Simulation summary

Task: estimate the rVV10 result for a sheet of ordered W0.5Mo0.5Te2 (space group Pmma, orthorhombic) (3 layers).
Answer: mean distance to the closest neighbouring atom 2.765 Å, height difference Δz between the highest and lowest atoms 17.91 Å and mean interlayer distance 7.125 Å